Calculations on ordered CaAl1.5Ga0.5Te4 [Pm] with PBEsol+D3 (remark: doubtful: it includes the strain energy of another functional's geometry) yield an enthalpy of mixing ΔH_mix from the Cccm end members CaAl2Te4 and CaGa2Te4 of 0.425 meV per atom.